Computed values

[r²SCAN+rVV10 shifted to the HSE06 gap] Cs2YGaBr6 (P21/c): onset of direct absorption at 1 per μm = 4.03 eV, calculated onset above band gap = 0.06 eV, onset of direct absorption at 10 per μm = 4.25 eV, direct absorption at 589 nm = 0.00 per μm, efficiency of an ideal solar cell 0.5 μm thick by direct absorption = 0.0 %
[r2SCAN] CuYPbSe₂S (No. 63): electrons per atom (filled shells, Pb 6s) = 2.0, band centre from the valence band top (filled shells, Pb 6s) = -7.65 eV, electrons per atom (filled shells, Pb 6p) = 1.4, electrons per atom (filled shells, Y 4d) = 1.9, electrons per atom (filled shells, Cu 3d) = 9.7, band centre from the valence band top (filled shells, Cu 3d) = -1.79 eV